DFT results

Task: estimate the r2SCAN result for fcc Ir Σ7 (321)[-111] symmetrical tilt boundary containing F (substituted for Ir where the boundary is most open, one solute atom per 0.83 nm² of grain boundary) (remark: this method missed its lab check).
Answer: impurity segregation energy with respect to the substitutional position in bulk Ir (negative = attractive) -1.66 eV